Computed values

Q: What does transition-state theory on r2SCAN+rVV10 give for the reaction O-H* + Hf(NMe2)4 → O-Hf(NMe2)3* + HNMe2 (Hf(NMe2)4 = tetrakis(dimethylamido)hafnium) at a full inhibitor layer of bis(dimethylamino)dimethylsilane (bound by SiMe2(NMe2)2 + H* → SiC4H12N* + C2H7N; 2.1 per nm²) on amorphous SiO2 with 4.1 OH per nm² (1.45 nm² cell, gas at 10 Pa) (remark: not checked against measurements; one patch of a glass that a learned potential made; the slab has a lower form; with estimated vibrations)?
A: The log10(r_net / s⁻¹) per site at 150 °C, competing reactions neglected is -1.6, the log10(r_net / s⁻¹) per site at 250 °C, competing reactions neglected is -2.1 and the log10(r_net / s⁻¹) per site at 350 °C, competing reactions neglected is -2.4.